hydroxylated hexagonal La2O3(0001), with 10.0 OH per nm², O atom (in C4H13N2OZr; bonded to H and Zr; accepting an H bond from O) of the adsorbed product of the step O-Zr(NMe2)3* + H2O → O-Zr(NMe2)2(OH)* + HNMe2 (earlier: Zr(NMe2)4 binds at O-H and loses NMe2 as HNMe2), coverage 0.83 per nm² by r²SCAN ΔSCF on r²SCAN+rVV10 geometries (remark: its lab check passed, but had no case like this; one of several forms of this termination; the surface is metastable, as it has a lower form; the substrate's O line converged slowly; the product may have lower forms) -> initial-state component of the O 1s binding energy shift with respect to the substrate line 0.54 eV
monoclinic HfO2 (P21/c), Sn on Hf's site next to interstitial Cu, charge +3, atom: O with 1 Cu at 1.83 Å, 2 Hf at 2.18 to 2.20 Å and 1 Sn at 2.29 Å, 1.8 Å from the defect by r²SCAN ΔSCF (remark: such values missed their lab check) -> initial-state O 1s binding-energy shift with respect to the corresponding site in the pristine crystal 2.02 eV